Calculated properties

Calculations on H/Re(0001) (single adatom) with DFT-PBEsol (remark: the same calculation in r2SCAN+rVV10 missed its lab check on barriers) yield a hopping barrier along the easiest diffusion direction of 0.209 eV.

With DFT-PBEsol, we obtain for a lone gallium adatom on monolayer WS2 (remark: the same calculation in r2SCAN+rVV10 missed its lab check on barriers) a hopping barrier along the easiest diffusion direction of 0.145 eV.

With DFT-PBEsol, we obtain for one W atom adsorbed on two Ru monolayers grown pseudomorphically on Pt(111) (remark: not checked against measurements; the added element's arrangement is assumed) a hopping barrier along the easiest diffusion direction of 0.641 eV.

With DFT-PBEsol, we obtain for Au/Nb(110) (single adatom) (remark: the same calculation in r2SCAN+rVV10 missed its lab check on barriers) a hopping barrier along the easiest diffusion direction of 0.355 eV.

Calculations on Zn/Ru(10-10) (single adatom) with DFT-PBEsol (remark: the same calculation in r2SCAN+rVV10 missed its lab check on barriers; the search for paths was incomplete) yield a hopping barrier along the easiest diffusion direction of 0.287 eV.

Calculations on a lone Co atom adsorbed on Al(111) with both in-plane lattice constants expanded by 3% with DFT-PBEsol (remark: not checked against measurements; the adatom is metastable, as it's lower once it enters or rearranges the surface; it's partly embedded in the top layer) yield a hopping barrier along the easiest diffusion direction of 0.615 eV and an adatom–surface atom exchange barrier, E_ex of 0.000 eV.

Calculations on a lone Mn atom adsorbed on Cu(111) with both in-plane lattice constants expanded by 3% with r²SCAN+rVV10 (remark: not checked against measurements) yield a hopping barrier along the easiest diffusion direction of 0.030 eV.